crystal & space group & system & method & result \\
\hline
Ti2Cr2C3N & R-3m & (11-20) surface, 5.9 Å film & r²SCAN+rVV10 & electronic density of states near the Fermi level (within about 0.2 eV) 0.525 states/eV per atom \\
Mg$_3$Y$_3$PtSi$_2$ & P$\bar{6}$2m, no. 189 & - & PET-OMat-S (machine-learned potential) & V/N 21.4 A^3/atom \\